Computed values

r²SCAN + harmonic transition-state theory run on MoSi2 (I4/mmm), S migration by the interstitial mechanism, in the slowest direction, along [001] (remark: not checked against measurements; most of the impurity would be trapped at vacancies, so a measured diffusivity would be lower) finished: base-10 logarithm of the diffusivity D (m²/s) at 100 °C = -23.1, base-10 logarithm of the diffusivity D (m²/s) at 400 °C = -15.8, base-10 logarithm of the diffusivity D (m²/s) at 800 °C = -12.4, diffusion Ea (local Arrhenius slope, 400 °C) = 1.21 eV, log₁₀ of the diffusivity prefactor in m²/s at 400 °C = -6.7
DD-r²SCAN run on HfSiO4 (I41/amd), B on Si's site next to Y on Hf's site, in its lowest form at each charge (remark: the pair may not be bound; not checked against measurements) finished: double acceptor level (-/2-) above Ev = 2.34 eV, pressure coefficient of ε(-1/-2) − EV = 3 meV/GPa, shift per unit pressure of the (-1/-2) trap depth measured from the conduction band edge, EC − ET = 21 meV/GPa
DD-RSH-CAM run on monoclinic YAl3N4 (Cm, No. 8), As atom occupying an Y lattice site (As_Y), an ordered alloy finished: nearest-neighbour As–N distance, charge state -2 = 1.89 Å, As off-site displacement, q = -2 = 0.57 Å
RPBE//rev-vdW-DF2 run on adsorbed SiH4 reacting with adsorbed I to give adsorbed SiH3 plus adsorbed HI on the Si-terminated (10-12) surface of NbSi2 precovered with 5.2 I per nm², 1.53 nm² cell (remark: the layer rearranges into a higher form than its reference, and a lower one may exist; an adsorbed state may be short-lived; the barrier may be too high, as the path starts above the reactants' lowest state) finished: reverse barrier referenced to the products adsorbed separately = 1.90 eV
r²SCAN run on Si-doped GaAlAs2 (P-4m2, 1.4×10²¹ cm⁻³, 12.5% of Al sites substituted), ordered alloy, periodic array of neutral dopants, at the undoped r2SCAN lattice, no spin-orbit coupling (remark: not checked against measurements) finished: rigid-band Fermi level above the CBM of the pristine host at the same electron density = 0.552 eV, density of states at the Fermi energy for a rigid-band model of the pristine host with equal electron density = 7.2e+21 per eV per cm³
DD-r²SCAN run on GaAs (gallium(III) arsenide), Ag atom occupying a Ga lattice site (Ag_Ga), in its lowest form at each charge finished: acceptor level (0/-) above Ev = 0.31 eV, pressure coefficient of ε(0/-1) − EV = 2 meV/GPa, shift per unit pressure of the (0/-1) trap depth measured from the conduction band edge, EC − ET = 112 meV/GPa [lab value: GaAs (F-43m): defect level above the valence band = 0.238 eV (for Ag, acceptor, substitutional on Ga site, luminescence)]
ωB97X-D3(BJ) run on bimolecular oxidative-addition reaction between PtCl2(CO)(g) and SiHCl3(g) producing PtH(SiCl3)Cl2(CO)(g) (remark: a species has a lower, rearranged form) finished: Hirshfeld charge on Pt in the product = 0.35 e
r²SCAN run on amorphous In-Ga-Zn-O (In:Ga:Zn = 1:4:1), O atom (bonded to 1 In and 2 Ga; 2.57 Å from the defect) at interstitial H (charge +1; as a hydroxyl; nearest metals Ga at 2.4 Å, In at 2.8 Å, Ga at 2.8 Å, Ga at 3.0 Å and In at 3.1 Å) (remark: such values missed their lab check; a learned potential made the glass) finished: ¹⁷O quadrupolar coupling constant C_Q = 5.62 MHz, electric-field-gradient (EFG) asymmetry η = 0.33
GGA-PBEsol run on Sc/Cl co-substituted anatase TiO2 with 1 Sc on the Ti sublattice and 1 Cl on the O sublattice per 16 f.u., lowest arrangement found, stress-free, space group Pm (remark: not checked against measurements) finished: minimum Γ-point optical phonon wavenumber (48-atom cell, without LO/TO splitting) = 59 cm-1, highest zone-centre optical phonon frequency in the 48-atom cell without LO-TO splitting = 867 cm-1
harmonic transition-state theory on optB88-vdW//rev-vdW-DF2 run on reaction AlBr2I* → AlBrI* + Br* on Al-terminated D023-ZrAl3(110) (remark: the same calculation in rev-vdW-DF2 missed its lab check on barriers) finished: log10(kf/s⁻¹) at 200 °C = 12.2, log10(kf/s⁻¹) at 300 °C = 12.3, log10(kf/s⁻¹) at 400 °C = 12.3, lg(k_rev/s⁻¹) at 300 °C, site-normalised, unit coverages = 11.0, log₁₀ of the surface reaction probability per collision from the gas phase at 300 °C = 0.0
PBEsol ΔSCF on HSE06 geometries run on Si(001)–SiO2 interface model 4, O atom (bonded to 2 Si at 1.61 to 1.62 Å with an angle of 138°; 2.0 Å from the defect's centre; 3.5 Å into the amorphous SiO2 from the interface) at a Si dangling bond (backed by three O) with added F (charge 0; 2.6 Å into the amorphous SiO2 from the interface) in a stack (remark: atoms' shifts narrowly missed their lab check; one small model of the interface) finished: change in the same atom's O 1s binding energy on introducing the defect = 0.30 eV, initial-state part of the defect-induced O 1s BE shift (same atom, with vs. without the defect) = 0.19 eV, final-state component of the O 1s CLS vs. the same atom in the defect-free cell = 0.11 eV
r²SCAN-D4//ωB97X-D3(BJ) run on the gas-phase dissociative electron attachment e⁻ + TiH(vinyl)3 → Ti(vinyl)3⁻ (rearranged) + H (remark: not checked against measurements; a ground state's spin is unsure) finished: thermochemical reaction threshold ΔE(0 K) = 2.05 eV